Calculated properties

| formula | symmetry | system | method | remark | average in-plane stress (tensile positive) [GPa] |
|---|---|---|---|---|---|
| CuNbO₃ | R3̄c | (0001) in-plane biaxial strain of -2% | PBE | doubtful | -6.610 |
| KLaNBr | R3m | +1.6% equibiaxial strain in (112̄0), other strain components zero | PBEsol | - | 1.524 |